{"formula": "interstitial H near the interface of SiO2 on Ge(001)", "case": "1.0 Å into the amorphous SiO2 from interface 2, bonded to 1 O at charge +1, bonded to 1 O at charge -1", "xc": "HSE06", "remark": "one site in one model; the H stays a proton, with its electrons on the stack's own atoms; this method missed its lab check; includes rebonding", "vertical level above valence band of Ge (charge 0 to +1) [eV]": -0.23, "relaxation energy after the vertical transition (charge 0 to +1) [eV]": 0.66, "mass-weighted displacement ΔQ between the charge states (+1/0) [amu^½ Å]": 7.0}
{"formula": "amorphous In-Ga-Zn oxide (In:Ga:Zn = 1:3:6)", "case": "Ga atom (bonded to 4 O; 3.41 Å from the defect) at an O vacancy holding two H (charge 0; as two H on metals; the missing O was bonded to 3 In and 1 Zn; nearest metals Zn at 2.3 Å, In at 2.3 Å, In at 2.4 Å, In at 2.5 Å and In at 3.0 Å)", "xc": "r2SCAN", "remark": "such values missed their lab check; a learned potential made the glass", "quadrupole coupling C_Q of ⁷¹Ga [MHz]": -19.2, "field-gradient asymmetry η": 0.51}
{"formula": "MoBr2 adsorbed on Si-terminated Mo3Si(110) precovered with 17.7 Si per nm²", "case": "1.35 nm² cell", "xc": "rev-vdW-DF2", "remark": "the surface itself rearranges; the search may have missed a lower arrangement of the layer", "net Bader charge on the adsorbate [e]": -0.54, "work function change on adsorption [eV]": 0.33, "highest harmonic wavenumber of the adsorbate [cm-1]": 254}
{"formula": "4H-silicon carbide", "case": "Si_C–V_C, most stable geometry for each charge state", "xc": "DD-r2SCAN", "remark": "not checked against measurements", "lowest principal value of the elastic dipole (positive if it expands the crystal) (charge 0) [eV]": 8.5, "middle principal value of the elastic dipole (positive if it expands the crystal) (charge 0) [eV]": 9.8, "highest principal value of the elastic dipole (positive if it expands the crystal) (charge 0) [eV]": 38.0}
{"formula": "surface-hydroxylated bixbyite-structured In₂O₃(111) bearing 3.4 bridge-bonded OH per nm²", "case": "O atom (bonded to C, and to In of the surface) of intact adsorbed HCOOH, at a coverage of 0.56/nm²", "xc": "PBEsol ΔSCF on r2SCAN+rVV10 geometries", "remark": "at best metastable, as a reacted form is lower", "core-level O 1s binding energy (from the vacuum level of the adsorbate-free surface, calibrated to one measured line) [eV]": 535.23, "core-level O 1s binding-energy shift (relative to the substrate's own line) [eV]": 1.17}
{"formula": "amorphous In-Zn oxide (In:Zn = 5:1)", "case": "O atom (of a hydroxyl; neighbours In at 2.26 Å (which has 5 O), In at 2.26 Å (6 O), In at 2.30 Å (5 O); H at 1.020 Å; 1.02 Å from the defect) at interstitial H (charge +1; as a hydroxyl; nearest metals In at 2.6 Å, In at 2.6 Å, In at 2.6 Å, In at 2.8 Å and Zn at 2.8 Å), 1 eV broadening, energy scale calibrated to ZnO's measured peak", "xc": "LAK with a full core hole on r2SCAN geometries", "remark": "such values missed their lab check; a learned potential made the glass; includes a lasting rearrangement of the glass", "onset of the O K-edge absorption (where the cross-section reaches 0.25 Mb) [eV]": 532.93, "centroid of the O K-edge absorption (over 528 to 548 eV) [eV]": 539.27, "peak energy of the O K-edge absorption (1st of 3 peaks) [eV]": 534.3, "peak energy of the O K-edge absorption (2nd of 3 peaks) [eV]": 539.1, "peak energy of the O K-edge absorption (3rd of 3 peaks) [eV]": 545.9}
{"formula": "gaseous AlClI", "case": "name: chloroiodoaluminium", "xc": "binary-encounter-Bethe (BEB) theory on Hartree-Fock orbitals with an ωB97M-V threshold", "remark": "this method missed its lab check", "peak total electron-impact ionization cross section [Å²]": 11.4}
{"formula": "HfO₂:Sc (Pca2₁, 12.5% cation-site substitution, 3.12% of O sites vacant for charge balance)", "case": "Hf₂₈Sc₄O₆₂ SQS (one configuration), (111) film strained biaxially by -2%, collective polarization reversal, o-t-o path", "xc": "r2SCAN", "remark": "the same calculation in r2SCAN+rVV10 missed its lab check; includes an atom's hop to another site; the tetragonal structure is distorted; real films switch at far lower fields", "intrinsic coercive field from the path's steepest slope (forward) [MV/cm]": 24.8, "intrinsic coercive field from the path's steepest slope (backward) [MV/cm]": 22.3}
{"formula": "bare (110)-oriented tungsten surface", "case": "ordered monolayer of the phosphonic acid C11H23O3P (R-PO(OH)2 → RPO3H* + ½ H2, R = undec-10-enyl), surface density 3.54 molecules per nm², 1 in each cell", "xc": "optB88-vdW on rev-vdW-DF2 geometries", "remark": "not checked against measurements", "reaction energy per molecule (from the uncoated surface and the gas, negative if favourable) [eV]": -3.95}
{"formula": "monoclinic HfO₂(010) film with Mo(110) top and bottom electrodes and 5.6 × 10¹⁴ cm⁻² of extra oxygen", "case": "Mo atom (bonded to 1 H at 1.84 Å and 10 Mo at 2.63 to 3.17 Å; bonded to the added H; 2.0 Å into the electrode from the electrode's outer plane) at interstitial H (3.3 Å into the electrode from the electrode's outer plane) in a stack", "xc": "LAK ΔSCF on r2SCAN geometries", "remark": "atoms' shifts narrowly missed their lab check; one small model of the interface", "core-level Mo 3d5/2 binding energy (from the Fermi level, calibrated to one measured line) [eV]": 228.18, "core-level Mo 3d binding-energy shift (relative to the mean line inside the electrode without the defect) [eV]": -0.01}
{"formula": "rutile GeO2", "sg": "P42/mnm", "case": "Hg on Ge's site, net spin 0 μB at charge +2 and 1 μB at charge +1", "xc": "HSE06", "remark": "such values missed their lab check", "emission width at 0 K (electron capture at charge +2) [eV]": 0.62}
{"formula": "MgCp2 adsorbed on bare θ-TaN(0001), ending in Ta", "case": "coverage 1.12 × 10¹⁴ cm⁻², molecular state", "xc": "r2SCAN+rVV10", "remark": "this method missed its lab check; partly dissociated, with a bond stretched by over 18%; the surface is metastable, as it has a lower form; at best metastable, as a reacted form is lower in r2SCAN+rVV10", "adsorption energy (negative if bound) [eV]": -5.10}
{"formula": "tetragonal TiAl (titanium aluminide)", "sg": "P4/mmm", "case": "L1₀ structure, [100] tensile loading, all other stress components relaxed", "xc": "r2SCAN", "remark": "run without spin, though a magnetic state lies lower at the highest stress; past the first instability in r2SCAN", "true tensile stress (at 15% tensile strain) [GPa]": 17.0, "true tensile stress (at 17.5% tensile strain) [GPa]": 17.6}
{"formula": "rhombohedral lanthanum aluminate", "case": "Asᵢ center", "xc": "r2SCAN", "Bader charge of the As atom (defect charge +3) [e]": 1.75, "Bader charge of the As atom (defect charge +1) [e]": 0.77, "Bader charge of the As atom (defect charge -1) [e]": -0.57}
{"formula": "amorphous oxide of In and Ga in the atomic ratio 1:5", "case": "O atom (bonded to 3 Ga; to 1 In and 2 Ga without the defect; 3.76 Å from the defect) at an O vacancy with two H 4.0 and 5.8 Å away (charge +2; as one H on metal and a hydroxyl; the missing O was bonded to 3 Ga; the metals nearest to the vacant site are Ga at 2.1 Å, Ga at 2.2 Å, Ga at 2.6 Å, Ga at 2.8 Å and Ga at 3.0 Å)", "xc": "r2SCAN", "remark": "not checked against measurements; a learned potential made the glass; includes a lasting rearrangement of the glass; without the cell's charged background, about 0.2 eV higher per unit of positive charge; with the core hole its sign may differ", "initial-state O 1s binding-energy shift (relative to its element's mean in the defect-free film) [eV]": 0.84, "initial-state O 1s binding-energy shift (relative to the same atom without the defect) [eV]": 0.94}
{"formula": "amorphous oxide of Ga and Zn in the atomic ratio 2:1", "case": "O atom (of those within 4 Å) whose 1s level changes most at an O vacancy (charge 0)", "xc": "r2SCAN with a full core hole", "remark": "such values missed their lab check; a learned potential made the glass; some sites include a lasting rearrangement of the glass", "scatter (1σ) of the shift of the centroid of the O K-edge absorption (over 32 sites) [eV]": 0.17, "shift of the centroid of the O K-edge absorption (relative to the same atom without the defect, mean over the 11 sites where it's bonded to 2 Ga and 1 Zn) [eV]": 0.11, "shift of the centroid of the O K-edge absorption (relative to the same atom without the defect, mean over the 13 sites where it's bonded to 3 Ga) [eV]": 0.02, "shift of the centroid of the O K-edge absorption (relative to the same atom without the defect, mean over the 3 sites where it's bonded to 1 Ga and 3 Zn) [eV]": -0.20}
{"formula": "the reaction Ir(CH2CHCHCH2)(Cp)* → Ir(Cp)* + CH2CHCHCH2* on Ir(111) precovered with 5.6 NH per nm²", "case": "1.61 nm² cell", "xc": "rev-vdW-DF2", "remark": "this method missed its lab check on clean surfaces' barriers; the layer rearranges into a lower form than its reference; the layer has a lower arrangement that the search missed; counts from the reactant's rearranged layer; the top may be too high, as its layer is in a higher form than the reactant's; the search may have missed a lower arrangement of the layer; DFT didn't follow the whole path", "activation barrier from the adsorbed reactant [eV]": 2.29}
{"formula": "water attack on cluster-modeled SiGe (Ge(SiH₃)(OH)₂-SiH₃) with Ge-Si bond rupture in aqueous solution", "case": "+4 explicit H2O, pure H2O, associative", "xc": "ωB97M-V/SMD//B3LYP-D4", "remark": "this method missed its lab check; ωB97M-V's barriers for Ge and SiGe are far above those from measured etch rates", "Gibbs energy barrier at 25 °C (largest rise from the reactants or any minimum reached first) [kJ/mol]": 157.3, "log10 of the Eyring rate per bond in s⁻¹ (25 °C, in pure water)": -14.8}
{"formula": "SiO2 on the polar faces of GaN", "case": "O atom (bonded to 1 Si at 1.59 Å and 1 Ga at 1.79 Å with an angle of 129°; 3.7 Å from the defect's centre; 0.9 Å into the amorphous SiO2 from the interface at the Ga face (0001) of GaN) at an N vacancy with added F (charge 0; 0.2 Å into the GaN from the interface at the Ga face (0001) of GaN) in a stack", "xc": "HSE06 ΔSCF", "remark": "atoms' shifts narrowly missed their lab check; one small model of the interface", "core-level O 1s binding-energy shift (relative to the same atom without the defect) [eV]": -0.79}
{"formula": "cubic Si (silicon)", "sg": "Fd3̄m", "case": "substitutional Nb on the Si site at the interstitial-type Frank partial dislocation, Burgers vector 1/3⟨111⟩, line along ⟨110⟩, fault plane (111), core structure: 5/7 ring, with every atom fourfold, one defect per 15.4 Å of line", "xc": "HSE06 on r2SCAN geometries", "remark": "not checked against measurements", "most stable charge state (at the core, Fermi level at mid-gap) [e]": 0.00, "most stable charge state (in the bulk, Fermi level at mid-gap) [e]": 0.00, "transition level above the bulk valence band (+1/0, in the bulk) [eV]": 0.40, "transition level above the bulk valence band (0/-1, in the bulk) [eV]": 0.66}
{"formula": "glassy ZnSnO₃", "case": "reaction Zn-O + H2 → Zn-H + H-O of one molecule with one Zn-O bond, one representative bond, r = 2.07 Å, attacked atom Zn (neighbors O ×4), leaving atom O (neighbors Zn ×3, Sn ×1, angles to the bond 80°/109°/125°)", "xc": "transition-state theory on r2SCAN+rVV10", "remark": "not checked against measurements; a learned potential made the glass; other bonds change too; may be several orders of magnitude too high; the search is unsure in glasses with a metal; reducing the cations instead may be far more favourable; the energy may include a settling of the glass; a higher saddle may lie on the way; no tunnelling or back reaction", "log10 of the rate per bond in s⁻¹ (in equilibrium with the gas at 1 bar, 25 °C)": -24.5}
{"formula": "reaction Ru(tmm)(CO)3* → Ru(tmm)(CO)2* + CO* on Al-terminated RuAl(100) precovered with 6.2 CH3 per nm²", "case": "1.61 nm² cell, tmm: trimethylenemethane", "xc": "harmonic transition-state theory on r2SCAN+rVV10//rev-vdW-DF2", "remark": "the same calculation in rev-vdW-DF2 missed its lab check on clean surfaces' barriers; DFT didn't follow the whole path; may be too fast, as any rise to the separated fragments isn't counted", "log10 of the forward rate constant in s⁻¹ (200 °C)": -3.8, "log10 of the forward rate constant in s⁻¹ (300 °C)": -1.3, "log10 of the forward rate constant in s⁻¹ (400 °C)": 0.4, "log10 of the reaction probability per collision from the gas (300 °C, if the layer doesn't block it)": -12.4}
{"formula": "a 3-atom Mn cluster on bare NiAl(110)", "case": "unreacted with the surface", "xc": "r2SCAN+rVV10", "remark": "this method missed its lab check", "energy of the heaped or upright form less the flat-lying form [eV]": 1.28}
{"formula": "OH-terminated α-cristobalite SiO₂(101) with 4.9 single Si-OH groups per nm²", "case": "band of the Si-O stretch of O bonded to C and Si (mixed with the symmetric Si-C stretch of CH3 bonded to Si; one mode per cell) at the reacting site after the step O-H* + SiMe3(OEt) → O-SiMe2(OEt)* + CH4, in-plane cell area of 1.6 nm²", "xc": "rev-vdW-DF2", "remark": "the product may have lower forms", "mean length of the stretching bonds [Å]": 1.700}